Computed values

Task: estimate the HSE06 result for Si31Bi (I-43m, #217).
Answer: ρ_calc 2.73 g cm⁻³